Calculated properties

compound; symmetry; case; method; remark; result
Ta3CSe3; -; free-standing 2D crystal; DFT-PBEsol; -; work function φ 4.73 eV
Sr2HfPtO6 (strontium hafnium platinum oxide); C2/m, No. 12; neutral O vacancy defect (4-fold site), 30-atom cell, from the pure elements; DFT-PBEsol; -; energy of formation 3.34 eV
Pt4MgGa5 intermetallic; Cm, No. 8; -; r²SCAN+SOC; -; density of states within about 0.4 eV of the Fermi energy 0.250 states/eV per atom
α-Ta2C; P-3m1, No. 164; Au dopant on a Ta site, 1 in 18; DFT-HSE06; -; substitution energy E_sub 3.85 eV
Ba3Ir4Ge4 (barium iridium germanide); I-42m, No. 121; Ru dopant on an Ir site, 1 in 12; DFT-r2SCAN; -; substitution energy E_sub 0.55 eV
In4Lu2C3At6; C2/m, No. 12; -; r²SCAN+D3(BJ); -; "theoretical density 8.782 g/cm^3; average nearest-neighbor distance ⟨dNN⟩ 2.708 Å; unit-cell parameter a 6.741 Å; lattice constant b 11.28 Å; cell parameter along the c axis 10.47 Å; β angle of the conventional unit cell 91.02 °"
Zn3V2O8; Cmce; Zr substituting for V, 1 in 4; DFT-PBEsol; doubtful; "M_tot per cell 0.493 Bohr magnetons; largest local magnetic moment (spin contribution) 0.063 Bohr magnetons"
Hf5Al11 intermetallic; P4mm, No. 99; neutral Al vacancy defect (site 4 of 7), 32-atom cell, Hf-rich; r²SCAN+D3(BJ); -; energy of formation 1.40 eV
InGa2As2Sb; I-4m2; Si substituting for Ga, 1 in 10; PET-OMat-S+D3(BJ) (machine-learned potential); -; substitution energy E_sub 0.84 eV
LiRuO3 (lithium ruthenium oxide); R3c, No. 161; -; DFT-r2SCAN; doubtful: it includes the strain energy of another functional's geometry; formation energy per atom -1.46 eV/atom
V2Mo2C3 (vanadium molybdenum carbide); C2/m, No. 12; (001)-oriented surface, 10.2 Å film; DFT-PBEsol; -; density of states within about 0.2 eV of the Fermi energy 0.612 states/eV per atom
TaTi2Sn2Se10 (tantalum titanium tin selenide); P3m1, No. 156; As dopant on a Se site (site 9 of 10), 1 in 30; r²SCAN+D3(BJ); -; density of states within about 0.4 eV of the Fermi energy 0.344 states/eV per atom
K3WS4 (potassium tungsten sulfide); I-43m, No. 217; neutral W vacancy defect, 32-atom cell, from the pure elements; DFT-PBEsol; -; energy of formation 4.14 eV
K2CsAsO4; I-42m, No. 121; (100)-oriented surface, 15.9 Å film; HSE03; -; electron affinity (EA) 1.75 eV
InCu2Se2S; Cc, No. 9; neutral Se vacancy defect (next to 3 Cu and 1 In), 36-atom cell; DFT-r2SCAN; -; density of states within about 0.4 eV of the Fermi energy 0.418 states/eV per atom
ordered ZnS0.25Te0.75; I-42m, No. 121; (100)-oriented surface, 8.8 Å film; DFT-r2SCAN; -; E_vac − E_VBM 4.80 eV